Simulation summary

Q: What does transition-state theory on HSE06-D3(BJ)//r2SCAN+rVV10 give for the reaction Mo(PhEt)2 → Mo(PhEt)* + PhEt (with further changes of bonds; Mo(PhEt)2 = bis(ethylbenzene)molybdenum) on dried amorphous SiO2 surface exposing strained Si sites (free OH density 1.4 nm⁻²) (10 Pa gas pressure, 1.45 nm² cell) (remark: r2SCAN+rVV10 missed its lab check on sticking probabilities; a lower path may exist; a spin crossing wasn't calculated; one patch of a glass that a learned potential made; other bonds change too; the path was followed in a higher electronic state; the saddle may be that of another motion; the slab has a lower form)?
A: The Arrhenius activation energy of the reaction from the adsorbed state (250 °C) is 1.28 eV, the log10 of the rate constant of the reaction from the adsorbed state in s⁻¹ (250 °C) is 1.6, the log10 of the reverse rate constant in s⁻¹ (250 °C) is 2.4 and the log10 of the reaction probability per collision (250 °C) is -8.2.

Q: What does transition-state theory on r2SCAN+rVV10 give for the reaction MoCl5 → MoCl4* + Cl* at a full inhibitor layer of (dimethylamino)trimethylsilane (bound by SiMe3(NMe2) → SiC3H9* + C2H6N*; 1.1 per nm²), less one molecule per cell, on Mo(110) surface covered by half a monolayer of oxygen on triply coordinated sites in a (2×1) pattern (10 Pa gas pressure, 1.82 nm² cell) (remark: not checked against measurements; an upper limit; other bonds change too; with estimated vibrations)?
A: The log10 of the net rate per site in s⁻¹, ignoring competing reactions (250 °C) is 4.1, the log10 of the net rate per site in s⁻¹, ignoring competing reactions (400 °C) is 4.1 and the log10 of the net rate per site in s⁻¹, ignoring competing reactions (550 °C) is 4.0.

Q: What does rev-vdW-DF2//r2SCAN+rVV10 give for the reaction GaCl3 → GaCl2* + Cl* at a full inhibitor layer of aniline (bound by aniline → C6H6N* + ½ H2; 4.5 per nm²) on bare TiN(100) (1.78 nm² cell) (remark: not checked against measurements; from a constrained structure, not a true saddle; other bonds change too; the top may be a constrained point on the way into the layer)?
A: The transition-state energy (relative to the separated reactants) is 0.40 eV and the shift of the transition-state energy by the inhibitor (inhibited less uninhibited surface, each at its best site) is 3.20 eV.

Task: estimate the r2SCAN+rVV10 result for the reaction MoO2Br* + H2 → MoHOBr(OH)* on a-Al2O3 (7.2 OH/nm²) bearing O-MoO2Br* from O-H* + MoO2Br2 → O-MoO2Br* + HBr (1.11 nm² supercell) (remark: one patch of a glass that a learned potential made; the slab has a lower form).
Answer: H-O distance at the transition state (a bond that the reaction forms) 1.25 Å, Mo-H distance at the transition state (a bond that the reaction forms) 1.90 Å, H-H distance at the transition state (a bond that the reaction breaks) 1.04 Å and lower bound on the transition state's imaginary frequency 1516 cm-1

Q: What does transition-state theory on r2SCAN+rVV10 give for bis(ethylcyclopentadienyl)ruthenium adsorbed on disordered RuO2 layer on Ru(0001), with 3.8 OH per nm² (a model of ruthenium's native oxide) (10 Pa gas pressure, 1.57 nm² cell) (remark: not checked against measurements; one patch of a glass that a learned potential made)?
A: The log10 of the equilibrium fractional coverage by the intact molecule, ignoring reactions (250 °C) is -1.9.

Q: What does optB88-vdW//r2SCAN+rVV10 give for the reaction Ru(EtCp)2 → Ru(EtCp)* + EtCp* (Ru(EtCp)2 = bis(ethylcyclopentadienyl)ruthenium) on clean (010) surface of orthorhombic NiSi (Pnma, b < a and b < c) (1.13 nm² supercell) (remark: not checked against measurements; the slab has a lower form)?
A: The reaction energy (from the separated reactants to the adsorbed products) is -2.87 eV.

Q: What does transition-state theory on optB88-vdW//r2SCAN+rVV10 give for the reaction N-H* + Mo(PhEt)2 → N-Mo(PhEt)(PhEt·H)* (Mo(PhEt)2 = bis(ethylbenzene)molybdenum) on β-Si3N4(0001) surface terminated with 6.0 OH nm⁻² and 6.0 NH nm⁻² (10 Pa gas pressure, 1.50 nm² cell) (remark: r2SCAN+rVV10 missed its lab check on sticking probabilities; a lower path may exist; a structure isn't fully relaxed; its electronic state is in doubt; the path runs on past a lower product; the product can fall back, so it assumes a further step that takes 1 s; the slab has a lower form; with estimated vibrations)?
A: The log10 of the net rate per site in s⁻¹, ignoring competing reactions (150 °C) is -56.9, the log10 of the net rate per site in s⁻¹, ignoring competing reactions (250 °C) is -48.9, the log10 of the net rate per site in s⁻¹, ignoring competing reactions (350 °C) is -43.5 and the log10 of the net rate per site in s⁻¹, ignoring competing reactions (450 °C) is -39.6.

Q: What does optB88-vdW//r2SCAN+rVV10 give for the reaction O-H* + RuO4 → O-RuO3(OH)* on OH/H-terminated Si0.5Ge0.5(100) (Si-OH and Ge-H on every dimer, alternating from side to side along the row) (1.22 nm² supercell) (remark: r2SCAN+rVV10 missed its lab check on barriers; a lower path may exist; one random arrangement of the alloy)?
A: The transition-state energy (relative to the separated reactants) is -0.44 eV.

Q: What does transition-state theory on rev-vdW-DF2//r2SCAN+rVV10 (no better than guessing on published processes) give for the initial uptake of RuO4 with no inhibitor on bare Ru(0001) versus 4H-SiC(0001), with one H on each top Si atom (p_precursor = 10 Pa) (remark: this method missed its lab check on sticking probabilities; first steps on ideal surfaces, not a film's selectivity; this approach missed its lab check on selectivity; uptake on Ru(0001) may be too high)?
A: The log10 of the uptake rate on Ru(0001) over that on H-terminated SiC (150 °C) is 6.0, the log10 of the uptake rate on Ru(0001) over that on H-terminated SiC (250 °C) is 5.4 and the log10 of the uptake rate on Ru(0001) over that on H-terminated SiC (350 °C) is 4.9.

Q: What does r2SCAN+rVV10 give for the reaction Ru(tmm)(CO)3 → RuC7H6O3* (in which its C bonds to the surface's O; Ru(tmm)(CO)3 = tricarbonyl(trimethylenemethane)ruthenium) on HfO2 (amorphous, bare surface) (1.19 nm² supercell) (remark: this method missed its lab check on barriers; one patch of a glass that a learned potential made)?
A: The transition-state energy (relative to the separated reactants) is -0.92 eV.

Q: What does transition-state theory on r2SCAN+rVV10 give for the reaction [C6H5N]H* + MoO2(acac)2 → [C6H5N]MoO2(acac)* + Hacac (MoO2(acac)2 = bis(acetylacetonato)dioxomolybdenum) at a full inhibitor layer of aniline (bound by aniline → C6H6N* + ½ H2; 2.7 per nm²) on clean (110) surface of tungsten (10 Pa gas pressure, 1.48 nm² cell) (remark: not checked against measurements; from a constrained structure, not a true saddle; with estimated vibrations)?
A: The log10 of the prefactor of the reaction from the adsorbed state in s⁻¹ (250 °C) is 13.1 and the log10 of the rate constant of the reaction from the adsorbed state in s⁻¹ (250 °C) is -3.4.

Task: estimate the r2SCAN+rVV10 result for the reaction Si-H* + HfCp(NMe2)3 → Si-Hf(C5H5)(NMe2)2* + HNMe2 (HfCp(NMe2)3 = (cyclopentadienyl)tris(dimethylamido)hafnium) on NH2/H-terminated Si(100)-(2×1) (one of each per dimer, all NH2 on the same side of the dimer row) (1.18 nm² supercell) (remark: not checked against measurements).
Answer: reaction energy (from the separated reactants to the adsorbed products) -0.16 eV, reaction energy (from the separated reactants to the separated products) 0.10 eV and desorption energy of the gaseous product 0.26 eV

Task: estimate the r2SCAN+rVV10 result for the reaction [C4H3S]* + Ru(tmm)(CO)3 → [C4H3S]Ru(tmm)(CO)2* + CO (Ru(tmm)(CO)3 = tricarbonyl(trimethylenemethane)ruthenium) at a full inhibitor layer of thiophene (bound by thiophene → C4H3S* + ½ H2; 4.7 per nm²), less one molecule per cell, on clean (111) surface of copper (1.48 nm² supercell) (remark: an unconfirmed saddle).
Answer: reacting Ru-S distance at the transition state 2.93 Å and reacting Ru-C distance at the transition state 2.82 Å

Q: What does transition-state theory on ωB97M-V//r2SCAN+rVV10 give for the reaction Ru(cymene)(chd·H)* + H2 → RuH(cymene)* + chd·H2 on hydroxylated monoclinic ZrO2(-111), with 4.5 bridging OH per nm², carrying the product of O-H* + Ru(cymene)(chd) → O-Ru(cymene)(chd·H)* (10 Pa gas pressure, 1.33 nm² cell) (remark: not checked against measurements)?
A: The Arrhenius activation energy of desorption of the gaseous product (250 °C) is 1.03 eV and the log10 of the rate constant of desorption of the gaseous product in s⁻¹ (250 °C) is 8.2.

Q: What does transition-state theory on HSE06-D3(BJ)//r2SCAN+rVV10 give for the reaction Ru(cymene)(C6H7)* + H2 → Ru(C6H7)(H2)* + cymene (with the co-reactant's H-H bond parted) on Cu2O(100) with 5.6 bridging OH per nm² (a model of copper's native oxide), carrying the product of Ru(cymene)(chd) → C16H21Ru* + H* (by C-H scission, and then H2O leaves to the gas, taking the surface's OH with it) (10 Pa gas pressure, 1.43 nm² cell) (remark: not checked against measurements; a lower path may exist; crowded by its periodic images; from a constrained structure, not a true saddle; the precursor's own reaction is doubtful; with estimated vibrations)?
A: The log10 of the net rate per site in s⁻¹, ignoring competing reactions (150 °C) is -15.7, the log10 of the net rate per site in s⁻¹, ignoring competing reactions (250 °C) is -11.9, the log10 of the net rate per site in s⁻¹, ignoring competing reactions (350 °C) is -9.4 and the log10 of the net rate per site in s⁻¹, ignoring competing reactions (450 °C) is -7.5.

Task: estimate the transition-state theory on rev-vdW-DF2//r2SCAN+rVV10 result for the reaction Mo(CO)6 → Mo(CO)5* + CO on θ-TaN(0001), with a full layer of NH in the places of the next N (0.89 nm² cell, gas at 10 Pa) (remark: this method missed its lab check on sticking probabilities; a product has no bond to the surface, and might desorb; a structure isn't fully relaxed; its electronic state is in doubt).
Answer: log10 of the reverse rate constant in s⁻¹ (250 °C) 8.5

Q: What does transition-state theory on r2SCAN+rVV10 give for HfCl4 adsorbed on a full inhibitor layer of 1,3-diisopropylimidazol-2-ylidene (bound by IiPr → C9H15N2* + ½ H2; 1.9 per nm²) on clean (0001) surface of ruthenium (10 Pa gas pressure, 1.57 nm² cell) (remark: not checked against measurements; with estimated vibrations)?
A: The log10 of the equilibrium fractional coverage by the intact molecule, ignoring reactions (250 °C) is -8.7.

Q: What does transition-state theory on HSE06-D3(BJ)//r2SCAN+rVV10 give for the reaction O-[C3H9Si]* + Hf(NMe2)4 → O-Hf(NMe2)3* + [C3H9Si]NMe2 (Hf(NMe2)4 = tetrakis(dimethylamido)hafnium) at a full inhibitor layer of (dimethylamino)trimethylsilane (bound by SiMe3(NMe2) + H* → SiC3H9* + C2H7N; 2.3 per nm²), less one molecule per cell, on rutile SnO2(110) with 4.7 nm⁻² terminal OH and 4.7 nm⁻² bridging OH (10 Pa gas pressure, 1.29 nm² cell) (remark: not checked against measurements; from a constrained structure, not a true saddle; other bonds change too; sensitive to the slab's thickness; with estimated vibrations)?
A: The log10 of the rate constant of the reaction from the adsorbed state in s⁻¹ (250 °C) is -20.5.

Task: estimate the transition-state theory on optB88-vdW//r2SCAN+rVV10 (no better than guessing on published processes) result for the initial uptake of bis(acetylacetonato)dioxomolybdenum with no inhibitor on TiN(111), with a full layer of O in the places of the next N, and H on one O in three versus amorphous Si3N4 with 4.3 NH2 and 4.3 NH per nm² (p_precursor = 10 Pa) (remark: r2SCAN+rVV10 missed its lab check on sticking probabilities; first steps on ideal surfaces, not a film's selectivity; one patch of a glass that a learned potential made; the slab has a lower form; this approach missed its lab check on selectivity; uptake on Si3N4 may be too low; uptake on oxidised TiN may be too low).
Answer: log10 of the uptake rate on oxidised TiN over that on Si3N4 (150 °C) 0.1 and log10 of the uptake rate on oxidised TiN over that on Si3N4 (350 °C) -4.4